At the r2SCAN level, tetragonal SrRh2B2N (space group I4/mmm) shows an ε″ (interband, 0.5 eV) of 3.3, an ε″ (interband, 0.75 eV) of 9.6, an ε″ (interband, 1 eV) of 14, an ε″ (interband, 1.25 eV) of 13, an ε″ (interband, 1.5 eV) of 16 and an ε″ (interband, 2 eV) of 14.
At the r2SCAN level, tetragonal intermetallic Ni2RuCu (space group P4/mmm) shows an ε″ (interband, 0.5 eV) of 131, an ε″ (interband, 0.75 eV) of 101, an ε″ (interband, 1 eV) of 73, an ε″ (interband, 1.25 eV) of 58, an ε″ (interband, 1.5 eV) of 53 and an ε″ (interband, 2 eV) of 30.
According to r2SCAN, tetragonal thulium ruthenium silicide (TmRu2Si2) (space group I4/mmm) has an ε″ (interband, 3 eV) of 9.9 and an ε″ (interband, 5 eV) of 8.6.
At the r2SCAN+rVV10 level, monoclinic intermetallic Ba3Mg2Bi4 (space group C2/m) shows an ε″ (interband, 3 eV) of 16 and an ε″ (interband, 5 eV) of 6.8.
At the r2SCAN level, tetragonal magnesium nickel germanide (MgNi9Ge2) (space group P4/mmm) shows an ε″ (interband, 0.5 eV) of 46, an ε″ (interband, 0.75 eV) of 72, an ε″ (interband, 1 eV) of 67, an ε″ (interband, 1.25 eV) of 58, an ε″ (interband, 1.5 eV) of 44 and an ε″ (interband, 2 eV) of 26.
At the r2SCAN level, tetragonal CaGeP (space group P4/nmm) shows an ε″ (interband, 3 eV) of 7.8 and an ε″ (interband, 5 eV) of 11.
At the r2SCAN level, orthorhombic intermetallic Ca3Mg4Ag4 (space group Immm) shows an ε″ (interband, 3 eV) of 3.2 and an ε″ (interband, 5 eV) of 2.8.
According to r2SCAN+rVV10, Mg2InSb2 (space group P-3m1) has an ε″ (interband, 3 eV) of 22 and an ε″ (interband, 5 eV) of 7.8.
According to r2SCAN, rhombohedral Ba2Au6SiBi (space group R-3m) has an ε″ (interband, 3 eV) of 10 and an ε″ (interband, 5 eV) of 5.1.
At the r2SCAN level, tetragonal intermetallic CaZn2Ga2 (space group I4/mmm) shows an ε″ (interband, 0.5 eV) of 21, an ε″ (interband, 0.75 eV) of 23, an ε″ (interband, 1 eV) of 16, an ε″ (interband, 1.25 eV) of 14, an ε″ (interband, 1.5 eV) of 20 and an ε″ (interband, 2 eV) of 15.
According to r2SCAN, tetragonal intermetallic MoMnIr6 (space group P4/mmm) has an ε″ (interband, 0.5 eV) of 94, an ε″ (interband, 0.75 eV) of 63, an ε″ (interband, 1 eV) of 54, an ε″ (interband, 1.25 eV) of 50, an ε″ (interband, 1.5 eV) of 52 and an ε″ (interband, 2 eV) of 50.
At the r2SCAN level, Ca3Pd4P4 (space group Immm) shows an ε″ (interband, 0.5 eV) of 41, an ε″ (interband, 0.75 eV) of 31, an ε″ (interband, 1 eV) of 15, an ε″ (interband, 1.25 eV) of 11, an ε″ (interband, 1.5 eV) of 9.4 and an ε″ (interband, 2 eV) of 9.3.
At the r2SCAN level, hexagonal yttrium rhodium antimonide (Y2Rh3Sb) (space group P63/mmc) shows an ε″ (interband, 3 eV) of 14 and an ε″ (interband, 5 eV) of 8.3.
At the r2SCAN level, Ca2PdGa3Al4 (space group P-4m2) shows an ε″ (interband, 3 eV) of 21 and an ε″ (interband, 5 eV) of 5.9.
According to r2SCAN, tetragonal ordered Mg3In0.8Ga0.2 (space group P4/mmm) has an ε″ (interband, 0.5 eV) of 57, an ε″ (interband, 0.75 eV) of 26, an ε″ (interband, 1 eV) of 45, an ε″ (interband, 1.25 eV) of 64, an ε″ (interband, 1.5 eV) of 32 and an ε″ (interband, 2 eV) of 15.
According to r2SCAN, Pt7CuBi2Sb2 (space group I4/mmm) has an ε″ (interband, 0.5 eV) of 118, an ε″ (interband, 0.75 eV) of 64, an ε″ (interband, 1 eV) of 41, an ε″ (interband, 1.25 eV) of 40, an ε″ (interband, 1.5 eV) of 29 and an ε″ (interband, 2 eV) of 19.
At the r2SCAN level, TiAlSb (space group I4/mmm) shows an ε″ (interband, 0.5 eV) of 36, an ε″ (interband, 0.75 eV) of 24, an ε″ (interband, 1 eV) of 22, an ε″ (interband, 1.25 eV) of 17, an ε″ (interband, 1.5 eV) of 17 and an ε″ (interband, 2 eV) of 14.
According to r2SCAN+rVV10, orthorhombic intermetallic BaCaHgBi2 (space group Cmc21) has an ε″ (interband, 3 eV) of 15 and an ε″ (interband, 5 eV) of 5.9.
According to r2SCAN+rVV10, monoclinic tantalum nickel telluride (Ta2NiTe6) (space group C2/m) has an ε″ (interband, 0.5 eV) of 8.9, an ε″ (interband, 0.75 eV) of 9.3, an ε″ (interband, 1 eV) of 17, an ε″ (interband, 1.25 eV) of 12, an ε″ (interband, 1.5 eV) of 14 and an ε″ (interband, 2 eV) of 13.
At the r2SCAN level, monoclinic intermetallic Au2Zn5 (space group C2/c) shows an ε″ (interband, 0.5 eV) of 125, an ε″ (interband, 0.75 eV) of 77, an ε″ (interband, 1 eV) of 43, an ε″ (interband, 1.25 eV) of 31, an ε″ (interband, 1.5 eV) of 22 and an ε″ (interband, 2 eV) of 13.
According to r2SCAN, rhombohedral Hf4C2Te (space group R-3m) has an ε″ (interband, 3 eV) of 8.1 and an ε″ (interband, 5 eV) of 10.
At the r2SCAN+rVV10 level, cubic barium rhodium antimonide (BaRhSb) (space group P213) shows an ε″ (interband, 3 eV) of 5.9 and an ε″ (interband, 5 eV) of 6.2.
At the r2SCAN level, tetragonal intermetallic CaPt2Zn9 (space group I41/amd) shows an ε″ (interband, 0.5 eV) of 143, an ε″ (interband, 0.75 eV) of 82, an ε″ (interband, 1 eV) of 49, an ε″ (interband, 1.25 eV) of 28, an ε″ (interband, 1.5 eV) of 22 and an ε″ (interband, 2 eV) of 18.
At the r2SCAN level, full-Heusler Co2CrAl shows an ε″ (interband, 0.5 eV) of 61, an ε″ (interband, 0.75 eV) of 44, an ε″ (interband, 1 eV) of 25, an ε″ (interband, 1.25 eV) of 16, an ε″ (interband, 1.5 eV) of 15 and an ε″ (interband, 2 eV) of 19.